Computed values

HfZrO4 (space group Pc), La on Zr's site next to Si on Hf's site, polar orthorhombic phase, Hf and Zr in alternate (001) planes, charge 0, spin 1/2, about C1 symmetry, nucleus: Zr with 7 O at 2.03 to 2.41 Å, 2.05 Å from the atom with the most spin by DD-PBE0 on HSE06 geometries (remark: a lower, rearranged state exists; the isotropic part is numerically unsure by about 3 MHz; the isotropic part lacks core polarization) => ⁹¹Zr Fermi contact term A_iso 8.23 MHz
monoclinic ZrO2 (space group P21/c), N_O-Al_Zr, charge +3, spin 1/2, on the O site with 3 Zr at a mean 2.09 Å, about C1 symmetry, nucleus: Zr with 7 O at 2.03 to 2.40 Å, 3.38 Å from the atom with the most spin by DD-PBE0 on HSE06 geometries (remark: the isotropic part is numerically unsure by about 3 MHz; the isotropic part lacks core polarization) => ⁹¹Zr Fermi contact term A_iso -5.08 MHz